formula  symmetry  method  formation energy [eV per atom]  measured
Cs$_2$TlInF$_6$  Fm$\bar{3}$m, No. 225  r2SCAN+rVV10  -2.81  -
TlZnF$_3$  Pm$\bar{3}$m, No. 221  r2SCAN+rVV10  -2.38  -
RbVF$_3$  P6$_3$/mmc, No. 194  r2SCAN+U  -2.98  -
Ba$_3$TeO$_4$Cl$_2$  Amm2, No. 38  DFT-r2SCAN  -2.53  -
Ni$_4$BP  Pmc2$_1$, No. 26  DFT-r2SCAN  -0.40  -
CsAgHgSe2  Cmme  r2SCAN+rVV10  -0.64  -
La$_2$Nb$_2$As$_2$O$_3$  I4/mmm, No. 139  DFT-r2SCAN  -2.32  -
K2Sr2NF3  R-3m  r2SCAN+rVV10  -2.55  -
Mg$_2$ZnS$_3$  P$\bar{3}$m1, No. 164  r2SCAN+rVV10  -1.35  -
CsF3O3Ru  #146  r2SCAN+rVV10  -1.61  -
Ag$_2$SeS$_4$  C2, No. 5  DFT-PBE  0.04  -
SOCl$_2$·H$_2$O  P2$_1$, No. 4  r2SCAN+D4  -0.83  -
perovskite-type RbNbO$_3$  Amm2, No. 38  r2SCAN+U  -2.79  -
ZrRu$_2$P$_2$  I4/mmm, No. 139  DFT-r2SCAN  -0.93  -
Li3TaS4  P63mc  DFT-r2SCAN  -1.35  -
CuS  P6$_5$22, No. 179  DFT-PBE  -0.07  CuS (covellite, P63/mmc): formation enthalpy = -53.1 kJ/mol, or -0.275 eV/atom (298.15 K)